Simulation summary

Calculations on SnIn(11-20) surface (space group P-6m2, No. 187) (19.4 Å film) with optPBE-vdW (remark: doubtful: it includes the strain energy of another functional's geometry) yield a surface energy of 0.5 J/m2.
With r²SCAN, we obtain for AlPtY(010) surface (space group Pnma, No. 62) (8.7 Å film) a surface energy of 1.5 J/m2.
With PBEsol, we obtain for Ga5MnSc6(001) surface (space group Immm, No. 71) (13.9 Å film) a surface energy of 1.4 J/m2.
Calculations on Cd3SeTe2(010) surface (space group Cc, No. 9) (20.2 Å film) with HSE06 yield a surface energy of 0.3 J/m2.
Calculations on Ni4CoRh4(100) surface (space group I4/mmm, No. 139) (7.6 Å film) with r²SCAN (remark: doubtful: it includes the strain energy of another functional's geometry) yield a surface energy of 2.4 J/m2.
Calculations on Sn2SrSe3(110) surface (space group Pmc2_1, No. 26) (11.3 Å film) with PBEsol yield a surface energy of 0.4 J/m2.
Calculations on B2 IrSc(110) surface (9.0 Å film) with r²SCAN yield a surface energy of 2.0 J/m2.
Calculations on YLiPo2(11-20) surface (space group R-3m, No. 166) (13.1 Å film) with rev-vdW-DF2 (remark: doubtful: it includes the strain energy of another functional's geometry) yield a surface energy of 0.6 J/m2.